Computed values

Within SCAN+rVV10, the (001) surface of Mo₂RuTe₄ in P-1 (14.1 Å film) (remark: doubtful: it includes the strain energy of another functional's geometry) is found to have a surface energy of 0.38 J m-2.